First-principles data

| compound | space group | system | theory | DOS near EF (about ±0.4 eV) [states/eV per atom] |
|---|---|---|---|---|
| W2Re2S7Se | P3m1 | - | DFT (PBE) | 0.388 |
| spinel Ni2CoS4 | - | at 4 gigapascals | r2SCAN meta-GGA | 0.450 |